DFT results

* tetragonal NiAs2O4 in P4_2/mbc, No. 135: r2SCAN+U formation energy -1.36 eV per atom